Calculations on Y₈P₃NS₄ (#166) with r²SCAN yield a mean Bader charge (Y) of 1.81 e, a mean Bader charge (P) of -2.03 e, a mean Bader charge (N) of -2.05 e and a mean Bader charge (S) of -1.58 e.
Calculations on Tl₇SbH₁₂ (#6) with r²SCAN yield a mean Bader charge (Tl) of 0.10 e, a mean Bader charge (Sb) of -0.58 e and a mean Bader charge (H) of -0.01 e.
Calculations on PtBiS (#198) with r²SCAN yield a mean Bader charge (Bi) of 0.91 e, a mean Bader charge (Pt) of -0.29 e and a mean Bader charge (S) of -0.61 e.
With r²SCAN+rVV10, we obtain for NaMgSbTe3 (P21/m) a mean Bader charge (Na) of 0.87 e, a mean Bader charge (Mg) of 1.59 e, a mean Bader charge (Sb) of 0.66 e and a mean Bader charge (Te) of -1.04 e.
Calculations on ZnPd₈Se₂ (#8) with r²SCAN yield a mean Bader charge (Pd) of -0.05 e, a mean Bader charge (Zn) of 0.54 e and a mean Bader charge (Se) of -0.08 e.
Calculations on EuMnBi2 (I4/mmm) with r²SCAN+rVV10 yield a mean Bader charge (Eu) of 1.30 e, a mean Bader charge (Mn) of 0.53 e and a mean Bader charge (Bi) of -0.91 e.
With r²SCAN+rVV10, we obtain for Ga₂RbCsCl₈ (#148) a mean Bader charge (Cs) of 0.89 e, a mean Bader charge (Rb) of 0.89 e, a mean Bader charge (Ga) of 1.65 e and a mean Bader charge (Cl) of -0.63 e.
With r²SCAN, we obtain for ScNi5Sb (P4/mmm) a mean Bader charge (Sc) of 1.51 e, a mean Bader charge (Ni) of -0.34 e and a mean Bader charge (Sb) of 0.19 e.
With r²SCAN+U+rVV10, we obtain for HgCu₂Br₆ (#15) a mean Bader charge (Cu) of 0.78 e, a mean Bader charge (Hg) of 0.71 e and a mean Bader charge (Br) of -0.38 e.
Calculations on Ni₃CoSi₈ (#221) with r²SCAN yield a mean Bader charge (Co) of -1.06 e, a mean Bader charge (Ni) of -1.08 e and a mean Bader charge (Si) of 0.54 e.
Calculations on Mn₂Nb₉Ge₈ (#62) with r²SCAN yield a mean Bader charge (Nb) of 0.82 e, a mean Bader charge (Mn) of 0.48 e and a mean Bader charge (Ge) of -1.04 e.
With r²SCAN+rVV10, we obtain for hexagonal W₂N₃ a mean Bader charge (W) of 1.93 e and a mean Bader charge (N) of -1.29 e.
With r²SCAN, we obtain for GaCu₁₄Mg (#38) a mean Bader charge (Mg) of 1.58 e, a mean Bader charge (Cu) of -0.11 e and a mean Bader charge (Ga) of -0.10 e.
With r²SCAN+rVV10, we obtain for C7H6Cu2I2N2 (P21/c) a mean Bader charge (Cu) of 0.40 e, a mean Bader charge (C) of 0.26 e, a mean Bader charge (N) of -1.32 e, a mean Bader charge (H) of 0.14 e and a mean Bader charge (I) of -0.42 e.
Calculations on Al₇Au₃Dy (#167) with r²SCAN yield a mean Bader charge (Dy) of 1.62 e, a mean Bader charge (Au) of -3.70 e and a mean Bader charge (Al) of 1.36 e.
With r²SCAN+rVV10, we obtain for C28H26CuN4O6 (P-1) a mean Bader charge (N) of -1.34 e, a mean Bader charge (H) of 0.11 e, a mean Bader charge (Cu) of 1.14 e, a mean Bader charge (C) of 0.31 e and a mean Bader charge (O) of -1.24 e.